DFT results

At the MACE-MPA-0 (machine-learned potential) level, copper indium sulfide (Cu3InS6) in Cmmm (remark: doubtful: it relaxed to a cell whose proportions differ from the given one's by over 8%) shows a formation energy of -0.1 eV/atom. At the r²SCAN-L level, hafnium niobium boride (Hf2NbB6) in P6/mmm shows a formation energy of -0.9 eV/atom. According to LAK, NiAg7 in I4/mmm (remark: doubtful: it includes the strain energy of another functional's geometry) has a formation energy of 0.2 eV/atom. According to PET-MAD-S 1.6+D3(BJ) (machine-learned potential), cesium thallium copper bromide (CsTlCu2Br4) in I222 has a formation energy of -1.0 eV/atom. At the PET-MAD-S 1.6 (machine-learned potential) level, RuPd4Zn5 in P4/mmm shows a formation energy of -0.5 eV/atom. At the optB88-vdW level, intermetallic WAg12 in Im-3 (remark: doubtful: it includes the strain energy of another functional's geometry) shows a formation energy of 0.3 eV/atom. According to rSCAN, SrAu2F12 in P-4m2 (remark: doubtful: it includes the strain energy of another functional's geometry) has a formation energy of -1.7 eV/atom. According to PBEsol, Pb4S2SeTe in R3m has a formation energy of -0.5 eV/atom. At the PBEsol level, intermetallic ScNiGa in P-62m shows a formation energy of -0.7 eV/atom. According to r²SCAN+rVV10, intermetallic Co2NiIr2Al5 in P1 (P1 atomic arrangement) (remark: doubtful: it includes the strain energy of another functional's geometry) has a formation energy of -0.7 eV/atom. At the TPSS level, iron nickel antimonide (FeNiSb) in P-62m (remark: not the ground state) shows a formation energy of 0.1 eV/atom. At the MACE-MPA-0 (machine-learned potential) level, Sn2Cu2PtCoZr2 in P-4m2 shows a formation energy of -0.4 eV/atom. At the PET-OMat-S (machine-learned potential) level, intermetallic AuNiGa2 in P3m1 shows a formation energy of 0.0 eV/atom. According to OFR2, W6AgSe8 in R-3 (remark: doubtful: it includes the strain energy of another functional's geometry) has a formation energy of -0.3 eV/atom. At the HSE06 level, GaAl4As5 in I-4m2 shows a formation energy of -0.6 eV/atom. At the r2SCAN level, LiSiNO in Pmmn shows a formation energy of -1.8 eV/atom. At the r2SCAN level, intermetallic Fe2Cu4Al5In3 in C2 (remark: doubtful: it includes the strain energy of another functional's geometry) shows a formation energy of 0.0 eV/atom. According to HSE06, intermetallic Mo5Cu2 in C2/m (remark: doubtful: it includes the strain energy of another functional's geometry) has a formation energy of 0.4 eV/atom. At the RPA@r²SCAN level, lanthanum oxide (LaO2) in Fm-3m shows a formation energy of -2.8 eV/atom. At the SG4 level, Cd3ZnS4 in C2/m (remark: doubtful: it includes the strain energy of another functional's geometry) shows a formation energy of -0.5 eV/atom. At the PBEsol level, Zr5In2Cd in I4/mmm shows a formation energy of -0.2 eV/atom. According to r2SCAN, In2Cu2Se2TeS in P1 has a formation energy of -0.5 eV/atom. At the PBEsol level, AuCr4GeC2 in P-6m2 shows a formation energy of -0.1 eV/atom. At the PBEsol level, ZrTa3Pt2Ge4 in P-1 shows a formation energy of -0.5 eV/atom.